compound; symmetry; method; remark; bulk over shear modulus; longitudinal sound speed [km/s]; transverse sound speed [km/s]; mean sound speed [km/s]; Debye temperature [K]; minimum lattice thermal conductivity [W/(m K)]
Sr3Pd2Sn7; Cmmm, No. 65; r²SCAN; metallic, and in good metals electrons carry most of the heat; 2.21; 3.66; 1.94; 2.17; 215; 0.47
Ti3V2Si3; P63/mcm; r²SCAN; metallic, and in good metals electrons carry most of the heat; 1.48; 8.00; 4.77; 5.28; 648; 1.7
NdMgNi4H7; F-43m, No. 216; r²SCAN; -; 3.42; 5.14; 2.36; 2.66; 387; 1.3
FeSi2O6; C2/c, No. 15; r²SCAN+U+rVV10; -; 1.38; 5.46; 3.31; 3.66; 478; 1.3
SrCr2P2; I4/mmm, No. 139; r²SCAN; metallic, and in good metals electrons carry most of the heat; 1.68; 5.10; 2.94; 3.26; 365; 0.86
CHKN4O; P21/c, No. 14; r²SCAN+rVV10; -; 1.76; 3.81; 2.17; 2.41; 311; 0.85
Pt2CuZn6; C2/m, No. 12; r²SCAN; metallic, and in good metals electrons carry most of the heat; 3.13; 4.27; 2.02; 2.27; 283; 0.81
Sc5HfRh4; P4/mmm; r²SCAN; metallic, and in good metals electrons carry most of the heat; 2.33; 5.09; 2.66; 2.97; 339; 0.85